crystal & symmetry & system & theory & remark & result \\
\hline
c-elemental silicon & - & C–Au defect pair (C_i–Au_Si), spin magnetic moments of 2 and 1 μB in charge states +1 and 0, respectively & hybrid DFT (HSE06) & the same atoms are lower as another defect; the spin is unsure; such values missed their lab check & luminescence band width at 0 K for capture of an electron by the defect with charge +1 0.12 eV \\
w-aluminium nitride & - & vacancy–Si defect pair (VN–SiAl), total spin moment of 1 μB in the -1 charge state and 0 μB in the -2 charge state, with a metastable structure in the -2 charge state & hybrid DFT (HSE06) & one charge is never the lowest (negative U); such values missed their lab check & emission linewidth at 0 K for hole capture by the -2 charge state 0.53 eV \\
4H-carborundum & - & vacancy–As defect pair (VSi–AsSi), Si h site and Si k site, spin polarization 1 μB at q=-2, 0 μB at q=-3, metastable atomic arrangement at q=-2 & DFT (r2SCAN) & such values missed their lab check & emission linewidth at 0 K for hole capture by the -3 charge state 0.30 eV \\
HfZrO4 & Pc & Au on Hf's site, net spin 0 μB at charge -3 and 1 μB at charge -4 & DFT (r2SCAN) & it has rearranged away from the named sites; one charge is never the lowest (negative U); the host also self-traps holes; such values missed their lab check & emission linewidth at 0 K for hole capture by the -4 charge state 0.44 eV \\
m-hafnium(IV) oxide & - & O–H defect pair (O_i–H_i), total spin moment of 1 μB in the -2 charge state and 0 μB in the -3 charge state, with a metastable structure in the -2 charge state & DD-r2SCAN & one charge is never the lowest (negative U); the pair isn't bound at some charges; the host also self-traps holes; such values missed their lab check & emission linewidth at 0 K for hole capture by the -3 charge state 0.57 eV \\
α-aluminum(III) oxide & - & vacancy–C defect pair (VO–CO), total spin moment of 1 μB in the -1 charge state and 0 μB in the -2 charge state, with a metastable structure in the -1 charge state & hybrid DFT (HSE06) & such values missed their lab check & luminescence band width at 0 K for capture of an electron by the defect with charge -1 0.74 eV; emission linewidth at 0 K for hole capture by the -2 charge state 0.70 eV \\
cubic Y2O3 & Ia-3 & Sn on Y's site, on the Y site with 6 O neighbours at a mean 2.28 Å, net spin 0 μB at charge -1 and 1 μB at charge -2 & HISS & one charge is never the lowest (negative U); the host also self-traps holes; such values missed their lab check & emission linewidth at 0 K for hole capture by the -2 charge state 0.46 eV \\